| Compound | Case | Theory | Remark | Result |
|---|---|---|---|---|
| substrate-free ZrO$_2$ film with a thickness of 6 cation layers, cut parallel to the (001) plane of the polar Pca21 crystal | polar c axis, 2 H$_2$O adsorbed on each surface per 27 Å² cell, surfaces labeled by the as-cut polarization | PBEsol on r²SCAN+rVV10 geometries | not checked against measurements; the film left that phase as it relaxed, and what it became depends on the search | slab energy in excess of the bulk crystal and free H$_2$O at 0 K, divided by the total area of both surfaces -0.257 J m-2; total energy referenced to the bulk monoclinic (P21/c) crystal and isolated H$_2$O molecules at T = 0 K -19.1 meV per cation |
| free-standing (101) slab of tetragonal (P42/nmc) Hf$_{0.5}$Zr$_{0.5}$O$_2$ with 2 cation layers | indexed on a 3.6 × 3.6 × 5.2 Å cell, Hf and Zr in alternate planes, in-plane lattice relaxed, with areas as cut, bare | LDA on r²SCAN+rVV10 geometries | not checked against measurements; the film left that phase as it relaxed, and what it became depends on the search | slab energy in excess of the bulk crystal divided by the total area of both surfaces 0.937 J m-2; relative energy ΔE referenced to monoclinic P21/c bulk 744.0 meV per cation; magnitude of the vacuum-level step across the film 0.00 eV |
| free-standing (100) slab of tetragonal (P42/nmc) HfO$_2$ with 8 cation layers | indexed with a = 3.6 Å, b = 3.6 Å, c = 5.2 Å, clean slab biaxially strained by -1.5% | r²SCAN on r²SCAN+rVV10 geometries | not checked against measurements; the film left that phase as it relaxed, and what it became depends on the search | slab excess energy over the equally strained bulk, divided by the combined area of both faces 1.343 J m-2; E − E$_{bulk}$(monoclinic P21/c, unstrained) 543.6 meV per cation; magnitude of the vacuum-level step across the film 0.00 eV |